Computed values

W4IrC3 [P-6m2] / r2SCAN / average volume per atom 11.6 Å³/atom
TcSn15Ge31Si16S [P1] / r2SCAN / average volume per atom 24.4 Å³/atom
Nb2Ge [Pnnm] / r2SCAN / average volume per atom 17.4 Å³/atom
Cu2NiTcO4 [P-1] / r2SCAN+U / average volume per atom 11.3 Å³/atom
Ni6Ga2O9 [P-31m] / r2SCAN+U / average volume per atom 9.6 Å³/atom
IrGaSn2 [Cmce] / r2SCAN / average volume per atom 20.8 Å³/atom
MgZn8As2Se4S2 [Imm2] / r2SCAN+rVV10 / average volume per atom 21.4 Å³/atom
PaPtSn [F-43m] / r2SCAN / average volume per atom 24.8 Å³/atom
TlMg11Se8S4 [P1] / HSEsol / average volume per atom 25.2 Å³/atom
NbSiSe3 [R-3] / r2SCAN+rVV10 / average volume per atom 23.1 Å³/atom
Pd2ZnSi [P21] / r2SCAN / average volume per atom 14.1 Å³/atom
ReAg63Al8 [I4/mmm] / r2SCAN / average volume per atom 17.0 Å³/atom
CaGd5Y2N8 [I4/mmm] / r2SCAN / average volume per atom 15.1 Å³/atom
Hf2Te13 [C2/m] / r2SCAN+D4 / average volume per atom 33.8 Å³/atom
NASICON-type NaSn2(PO4)3 [R-3] / r2SCAN / average volume per atom 13.2 Å³/atom
Zr2Ti3N6 [Cmmm] / r2SCAN / average volume per atom 11.2 Å³/atom